DFT results

When CaRuCoSi₂ (I4̄m2) is calculated with LAK, the volume is 16.2 A^3/atom.
We ran DFT (r2SCAN) on Ba₄Nb₂O₉ (P6₃/m) and found that its total (electronic + ionic) dielectric constant is 18.0.
When NaLi₂BiI₆ (R3) is calculated with DFT (PBEsol), the volume is 34.4 A^3/atom.
When Mo₂IrNiCu₂Al₂ (P4̄m2) is calculated with DFT (PBEsol), the formation energy per atom is -0.10 eV per atom.
When VZrCrRu (P4mm) is calculated with WC, the net spin moment is 0.11 μB/atom.
When Ta₃NbTi₂C₆ (P3m1) is calculated with PBEsol+DMFT, the largest persistent d-electron local moment in the paramagnet is 0.042 μB, the max. instantaneous d moment is 1.652 μB and the quasi-particle mass in units of the bare band mass is 1.035.
When MnAu₂Ga (Fm3̄m) is calculated with SCAN+rVV10, the N(E) within ~0.2 eV of EF is 0.359 states/eV per atom, the Fermi velocity averaged over the Fermi surface is 9.573 10⁵ m/s, the spin polarisation near the Fermi level is -21.19 % and the largest atomic spin magnetic moment is 4.121 μB.
When Al₃BN₄ (P4̄3m) is calculated with DFT (r2SCAN), the total (electronic + ionic) dielectric constant is 9.6.